DFT results

Q: What does MACE-MPA-0 (machine-learned potential) give for alpha-GeS (space group Pnma) (at 2 GPa)?
A: The enthalpy relative to the rock-salt phase is -48.13 meV atom⁻¹.

Task: estimate the LDA result for LiF (space group F4̄3m, no. 216) (at 6 GPa) (remark: doubtful: it includes the strain energy of another functional's geometry).
Answer: enthalpy relative to the rock-salt phase 122.2 meV atom⁻¹